Simulation summary

1. SrNi2In3 in P6/mmm, (30-31) surface: r2SCAN Ead (intact CO, r2SCAN) -1.98 eV
2. Th3As2Se in Immm, (103) surface: r2SCAN Ead (intact CO, r2SCAN) -1.43 eV
3. NdNiSb2 in P4/nmm, (101) surface: r2SCAN Ead (intact CO, r2SCAN) -1.71 eV